First-principles data

crystal	symmetry	functional	theoretical band gap [eV]	measured
Mg2SSe	P6_3/mmc, hexagonal	DFT (r2SCAN)	2.89	-
cadmium(II) iodide	Ibam, orthorhombic	HSE06+D3	3.28	CdI2 (phase not stated): band gap 3.48 eV